compound  symmetry  system  method  remark  energy released on relaxing charge state +2 from the equilibrium geometry of charge state +1 to its own [eV]  S$_{HR}$ in charge state +2, from the geometry of charge state +1  energy of the effective phonon mode at charge +2, 1D configuration coordinate for the +2/+1 transition [meV]  energy released on relaxing charge state +1 from the equilibrium geometry of charge state +2 to its own [eV]  S$_{HR}$ in charge state +1, from the geometry of charge state +2  energy of the effective phonon mode at charge +1, 1D configuration coordinate for the +2/+1 transition [meV]
bixbyite In2O3  Ia-3  Ag on In's site, on the In site with 6 O neighbours at a mean 2.18 Å, net spin 0 μB at charge +2 and 1 μB at charge +1  DD-r²SCAN  a lower electronic state was found; such values missed their lab check  0.92  19  44  1.02  24  38